BaCaSi in Pnma, at T = 300 K / r²SCAN / lattice thermal conductivity (a) 1.8 W/(m K) / lattice thermal conductivity (b) 2.3 W/(m K) / lattice thermal conductivity (c) 1.9 W/(m K)
NaDyNiWO6 in P21 / r2SCAN+U / energy of formation -2.55 eV/atom
Ca2ZnGe2O7 in P-421m, hole transport / HSE06 + SOC / highest power factor over relaxation time (300 K) 15 ×10¹⁰ W/(m K² s) / highest power factor over relaxation time (600 K) 18 ×10¹⁰ W/(m K² s) / highest power factor over relaxation time (900 K) 18 ×10¹⁰ W/(m K² s)
alpha-MnF4 / r2SCAN+U / vibrational free energy (50 K) 64 meV/atom / vibrational free energy (100 K) 62 meV/atom / vibrational free energy (200 K) 53 meV/atom / vibrational free energy (298 K) 35 meV/atom / vibrational free energy (600 K) -55 meV/atom / vibrational free energy (1000 K) -231 meV/atom
AlAsO3 in R-3, at T = 300 K / r2SCAN+rVV10 / cubic forces at classical thermal displacements percent of harmonic 13 / four phonon percent of heat carrying phonons scattering 2 / tunnelling percent of conductivity 1
CuZnF6 in R-3, at T = 300 K / r²SCAN (remark: metallic, and in good metals electrons carry most of the heat; the lattice part leaves out scattering by electrons, so may be too high) / lattice thermal conductivity 5.8 W/(m K) / isotopically pure lattice thermal conductivity 5.8 W/(m K) / lattice thermal conductivity in 100 nm grains 4.5 W/(m K) / lattice thermal diffusivity 1.9 mm²/s / isochoric heat capacity 3.02 MJ/(m³ K) / heat capacity weighted anharmonic linewidth percent of frequency 3.3
RuBi4I2 in I4/m, at T = 600 K / r2SCAN+rVV10 / lattice thermal conductivity (c) 0.84 W/(m K)
MgBeSi2P4 in I-4, at T = 600 K / r²SCAN / frequency below which heat is carried (50%) 87 cm-1 / frequency below which heat is carried (90%) 193 cm-1